r²SCAN on HSE06 geometries gives the H–Al complex (H$_{i}$–Al$_{Hf}$) in HfO$_{2}$ [Pca2$_{1}$] (charge -1, spin 1/2, about C1 symmetry, nucleus: Hf with 7 O at 2.03 to 2.27 Å, 5.91 Å from the atom with the most spin) (remark: this charge is never the stable one; the electron may be partly the host's own) a Voronoi spin population of the atom of 0.004 electrons. DFT-HSE06 gives Rh substituting for Si (Rh$_{Si}$) in 4H-SiC [P6$_{3}$mc] (4H polytype, charge -2, spin 3/2, on the hexagonal site of Si, about C3v symmetry, nucleus: Si with 4 C at 1.83 to 1.90 Å, 3.08 Å from the atom with the most spin, mean of 3 alike) a Voronoi spin population of the atom of 0.035 electrons, a site-projected net spin of s character (PAW sphere) of 0.001 electrons, a p-orbital spin population in the atom's PAW sphere of 0.001 electrons and a d contribution to the site's PAW-sphere spin magnetisation of 0.010 electrons.